Computed values

Compound	Space group	System	Functional	Remark	Result
YPd2Ga	-	slab cut parallel to the (100) plane, thickness of about 7 Å, with substitution of the outermost Ga by Al	DFT-LDA	-	electron work function 4.33 eV
Pb3Ga3Ge2SbO14	P321, trigonal	substitutional scandium impurity at the lead site, substitution level 1/6	HSE06 hybrid DFT	doubtful: it includes the strain energy of another functional's geometry	substitutional energy -3.30 eV
TiMnSb	P4/nmm	(001) surface, 18.1 Å film	DFT (PBEsol)	-	density of electronic states g(E) within roughly 0.2 eV on either side of the Fermi level 0.542 states/eV per atom
YNbSn	P4/nmm	neutral Nb-on-Y antisite, 24-atom cell	r2SCAN meta-GGA	-	density of electronic states g(E) within roughly 0.4 eV on either side of the Fermi level 0.717 states/eV per atom
Zr3VN4	R-3m	Co substituting for V, 1 in 4	PET-OMat-S (machine-learned potential)	-	substitutional energy 2.16 eV
Ta2W	C2/m	Mo substituting for W, 1 in 12	HSE06 hybrid DFT	-	density of electronic states g(E) within roughly 0.4 eV on either side of the Fermi level 0.791 states/eV per atom
CaIr2In7	I4/mmm, tetragonal	neutral indium vacancy (12-fold site), 30-atom host supercell	r2SCAN meta-GGA	-	density of electronic states g(E) within roughly 0.4 eV on either side of the Fermi level 0.509 states/eV per atom
RhZn2Al6	P-62m	(10-10) surface, 18.4 Å film	DFT (PBEsol)	-	density of electronic states g(E) within roughly 0.2 eV on either side of the Fermi level 0.381 states/eV per atom
Rb2CdCl2Br2	I4/mmm, tetragonal	substitutional selenium impurity at the bromine site, substitution level 1/10	r2SCAN+D3(BJ)-ATM	-	net spin magnetization integrated over the cell 1 μ_B; maximum atom-resolved spin moment 0.639 μ_B
IrGe4	Ccce, orthorhombic	(001) facet, d_slab = 5.7 Å	HSE06 hybrid DFT	-	density of electronic states g(E) within roughly 0.2 eV on either side of the Fermi level 0.348 states/eV per atom
MgIn12Sn3	P4/mmm, tetragonal	neutral tin vacancy (site 1 of 2), 32-atom host supercell, chemical potentials taken from the elemental phases	mBEEF	doubtful: it includes the strain energy of another functional's geometry	E_f 0.01 eV
Zn2AlIn2MnS8	C2/m, monoclinic	-	r2SCAN meta-GGA	-	calculated electronic band gap 0.00 eV
ordered NbNiGe0.5Si0.5	P4mm, tetragonal	neutral silicon-on-germanium antisite defect, 24-atom host supercell	HSE06 hybrid DFT	-	density of electronic states g(E) within roughly 0.4 eV on either side of the Fermi level 0.557 states/eV per atom
ordered GaTe0.5Se0.5	P3m1, trigonal	two-dimensional crystal, 2L	rev-vdW-DF2	doubtful	electron affinity (EA) 4.18 eV
MnRh2Sb	I4/mmm, tetragonal	(100) facet, d_slab = 6.1 Å	DFT (PBEsol)	-	magnetic moment per atom 1.02 μB/atom
scheelite-type scandium orthovanadate	-	(001) facet, d_slab = 5.3 Å	r2SCAN+D3(BJ)-ATM	-	surface formation energy 0.81 J/m2